Calculated properties

* V2MoO8 [Pmmn]: HSE06 hybrid DFT calculated band gap 2.26 eV
* Na11BiSn4O16 [P2], start: HSE06: GW (G₀W₀@HSE06) calculated band gap 3.09 eV
* Zr5Al3C2 [Cmcm]: r2SCAN meta-GGA calculated band gap 0.00 eV
* Cu3Nb2N3S [P3m1]: r²SCAN+rVV10 calculated band gap 0.00 eV
* FeInIrS5 [C2/m]: r²SCAN+rVV10 calculated band gap 0.83 eV
* CuGa3O6 [P-31m]: r2SCAN meta-GGA calculated band gap 1.58 eV
* NaCaOsReO6 [P21]: HSE06 hybrid DFT calculated band gap 1.03 eV
* Mn2PtTe [I4/mmm]: HSE06 hybrid DFT calculated band gap 0.00 eV